crystal	case	functional	result
gaseous NF3	name: nitrogen trifluoride	ωB97X-D3(BJ)	nitrogen–fluorine distance (centre to ligand) 1.365 Å; ∠F–N–F 102 deg
gaseous NFBr2⁻	doublet, much stretched, anion of: dibromofluoroamine	ωB97X-D3(BJ)	N–F distance 1.377 Å; minimum N-Br distance 1.887 Å